## jeppeite (potassium hexatitanate), (010)-oriented surface, terminated by K2Ti6O13 over K2Ti6O13, from the bulk band edges
r²SCAN results
valence band maximum below the vacuum level: 6.46 eV

## BaSe2O5 (barium diselenite) [No. 14], (010)-oriented surface, terminated by O over Ba, from the bulk band edges
HSE06 results
valence band maximum below the vacuum level: 6.96 eV

## BaGeS3(001) slab [No. 14], terminated by BaS over S, from the bulk band edges
HSE06 results
valence band maximum below the vacuum level: 5.58 eV

## C14H16Ag2F6N6O8S2(100) slab [No. 12], terminated by 2 H over 2 C and ON2, from the bulk band edges
r²SCAN+rVV10 results
valence band maximum below the vacuum level: 4.29 eV

## Ta2Pt3S8(100) slab [No. 55], terminated by S over Pt, S, S, Ta and S, from the bulk band edges
r²SCAN results
valence band maximum below the vacuum level: 5.58 eV

## Ba12Cl5F19(10-10) slab [No. 189], terminated by F over BaF, from the bulk band edges
HSE06 results
valence band maximum below the vacuum level: 7.10 eV

## Er3CuSiS7(10-10) slab [No. 173], terminated by S over S and Er, from the bulk band edges
HSE06 results
remark: 4f levels left out
valence band maximum below the vacuum level: 6.34 eV

## BaHfN2(001) slab [No. 129], terminated by Ba over N, from the bulk band edges
HSE06 results
valence band maximum below the vacuum level: 2.41 eV

## Zn2GeSiP4(110) slab [No. 82], terminated by ZnSiP2 over ZnGeP2, from the bulk band edges
r²SCAN results
valence band maximum below the vacuum level: 5.58 eV

## Ca3Si2As4(010) slab [No. 14], terminated by Ca2As over As, from the bulk band edges
HSE06 results
valence band maximum below the vacuum level: 4.61 eV

## Lu2TiO5(210) slab [No. 62], terminated by 4 O over O, from the bulk band edges
HSE06 results
valence band maximum below the vacuum level: 7.40 eV

## CaB2C2(103) slab [No. 140], terminated by BC over Ca, from the bulk band edges
r²SCAN results
valence band maximum below the vacuum level: 3.79 eV